Crystal & Case & Theory & net magnetic moment μ [μB per atom] \\
\hline
cobalt dibromide (CoBr$_{2}$) & 2D form & DFT (PBEsol) & 1.0 \\